DFT results

[ωB97M-V//ωB97X-D3(BJ)] the gas-phase dissociation GaCl(NH2)⁺ → Ga(NH2) + Cl⁺ (remark: not checked against measurements): dissociation energy (T = 0 K) = 7.95 eV
[optB88-vdW//rev-vdW-DF2] Ru(C₂H₅) + O → Ru(CH₃CH) + OH reaction with all species adsorbed on Ru(101̄5) (remark: this method puts whole depositions too far uphill): ΔE_r (each adsorbed species calculated separately) = 0.12 eV
[DFT (PBEsol)] dizirconium silicide (I4/mcm), substitutional Si on the Zr sublattice paired with a single Zr vacancy (remark: not checked against measurements; its lowest form is Si vacancy plus 2 × Si on Zr's site): pair binding energy for Si vacancy and 2 × Si on Zr's site (positive means attraction) = 1.65 eV
[DFT (PBEsol)] half-Heusler PdMgSb (F4̄3m) (remark: not checked against measurements): S_F, summed over both spins = 27.0 Å⁻², average Fermi velocity = 8.91 ×10⁵ m/s, DOS at E_F = 0.409 states/(eV atom)
[DFT (PBEsol)] yttrium-doped TiO₂ anatase (4 Y in place of titanium and 2 vacant oxygen sites in 8 formula units), lowest arrangement found, stress-free, space group C2/c, the ideal anatase cell's axes a ≤ b (remark: the same calculation in r2SCAN+rVV10 missed its lab check; the anatase cell is probably only metastable; the anatase cell is partly reconstructed): soft phonon frequency for polarization along a = 319 cm⁻¹, b-axis soft-mode frequency = 112 cm⁻¹, frequency of the soft mode polarized along c = 112 cm⁻¹, relative contribution of the soft mode to the lattice dielectric constant along a = 0.28, relative contribution of the soft mode to the lattice dielectric constant along b = 0.28, soft-mode fraction of the ionic dielectric constant along c = 0.28
[transition-state theory on r²SCAN+rVV10] amorphous Ta₂O₅ with 4.7×10¹⁴ OH/cm², reaction RuCp2 → Ru(C5H5)* + C5H5* (RuCp2 = bis(cyclopentadienyl)ruthenium), 1.27 nm² cell, gas at 10 Pa (remark: this method missed its lab check on sticking probabilities; one patch of a glass that a learned potential made; the saddle may be that of another motion; the slab has a lower form; with estimated vibrations): log10(A / s⁻¹) for the reaction from the adsorbed state at 250 °C = 12.1, log k (base 10, k in s⁻¹) for the surface reaction from the adsorbed state at 250 °C = -11.7
[DFT (PBEsol)] a-SiO₂ surface at a coverage of 4.1 OH/nm², band of the twist of CH2 bonded to two C (one mode per cell) at the reacting site after the step O-H* + Si(nPr)(OMe)3 → O-Si(nPr)(OMe)2* + MeOH, 1.5 nm² cell (remark: such values missed their lab check in r2SCAN+rVV10; one small patch, and a learned potential made the glass; the product may have lower forms): harmonic frequency = 1279 cm⁻¹
[DFT (PBEsol)] Pd (Fm-3m), solute In on the (111) surface, unreconstructed, with the A step (close-packed, with a square microfacet), on the vicinal (557) surface with terraces 13.4 Å wide, one In per 8.2 Å of step, with In in place of a top-layer Pd atom in the terrace's middle (remark: converged only to about 0.04 eV): work function minus that of the bare surface = -0.07 eV
[rev-vdW-DF2] BH₃ adsorbed on the Mo(110) surface precovered with 6.2 × 10^14 Br atoms/cm², 1.12 nm² cell: net Bader charge of the adsorbate = -0.66 e, adsorption-induced work function change = 0.09 eV, largest harmonic frequency of the adsorbed species = 2497 cm⁻¹
[LAK with a full core hole on r²SCAN geometries] a-InGaZnO (In:Ga:Zn = 4:1:1), O atom (neighbours In at 2.06 Å (which has 4 O), Ga at 2.14 Å (5 O), In at 2.19 Å (5 O), Zn at 2.28 Å (5 O); 2.59 Å from the defect) at an O vacancy (charge +2; the missing O was bonded to 3 In and 1 Ga; nearest metals In at 2.2 Å, In at 2.4 Å, Ga at 2.6 Å, In at 2.8 Å and In at 3.8 Å) (remark: such values missed their lab check; a learned potential made the glass): chemical shift of the O K absorption edge onset vs. the same atom with the defect absent = -1.53 eV, O K-edge absorption centroid shift relative to the same atom without the defect = -0.35 eV
[scalar-relativistic r²SCAN] two-atom system of uncharged Sn and Pb in free space, lowest electronic state found, relative to the separate atoms (remark: not checked against measurements): interaction energy ΔE_int at 0.9 Å = 560.9 eV, interaction energy ΔE_int at 1 Å = 356.7 eV, interaction energy ΔE_int at 1.1 Å = 227.3 eV
[rev-vdW-DF2] AlCl-covered Al/Ni-terminated NiAl(110), 0.94 nm² cell (remark: a forced packing, past saturation): eΦ at an adsorbate coverage of 12.8 per nm² = 4.38 eV, adsorbate Bader charge, averaged over the adlayer, at 12.8 adsorbates/nm² = 0.43 e
[HSE06 ΔSCF on r²SCAN geometries] a-In-Zn-O (cation ratio In:Zn = 1:1), O atom (neighbours Zn at 2.07 Å (which has 4 O), In at 2.13 Å (5 O), In at 2.14 Å (5 O), In at 2.14 Å (5 O); 2.26 Å from the defect) at an O vacancy (charge +2; the missing O was bonded to 4 In; nearest metals In at 2.3 Å, In at 2.3 Å, In at 2.3 Å, In at 2.5 Å and In at 3.3 Å) (remark: not checked against measurements; a learned potential made the glass; the structure isn't a minimum in HSE06; includes a lasting rearrangement of the glass; without the cell's charged background, about 0.2 eV higher per unit of positive charge): XPS chemical shift ΔE_b of the O 1s level relative to its mean in the defect-free film = 0.57 eV
[r2SCAN meta-GGA] cuprite red copper oxide, vacant Cu site, in its lowest form at each charge (remark: not checked against measurements): elastic dipole P at charge -1, Fermi level at the valence band maximum, with P_ij = P δ_ij (positive for expansion of the host) = -8.5 eV
[r²SCAN+rVV10] a 3-atom Ni cluster on monolayer MoSe2, lowest form found, unreacted with the surface (remark: this method missed its lab check; rests on an intact structure that is metastable against reacting with the surface): island binding energy per atom with respect to well-separated adatoms (> 0 if bound) = 0.04 eV, dissociation energy for loss of one atom as an isolated adatom = 0.24 eV, E_f/atom, referenced to the bulk metal = 1.97 eV, E_b = (E_slab + n E_atom − E_cluster/slab)/n = 2.88 eV
[RPBE] elemental silicon (Fd3̄m), ordered C-for-Si substitution (1 per 32 Si sites), neutral Si31C cell of symmetry I-43m, in shear on (111) along [11-2], other stresses relaxed: τ_true at shear strain γ = 21% = 7.11 GPa, τ_true at shear strain γ = 24.5% = 7.50 GPa, τ_true at shear strain γ = 28% = 7.74 GPa, τ_true at shear strain γ = 31.5% = 7.58 GPa, τ_true at shear strain γ = 35% = 7.35 GPa